DFT results

SiH4 adsorbed on Si-terminated Mo3Si(110) precovered with 7.4 Br per nm², 1.35 nm² cell by rev-vdW-DF2 (remark: this method missed its lab check on clean surfaces) -> adsorbate binding energy (negative = attractive) -0.19 eV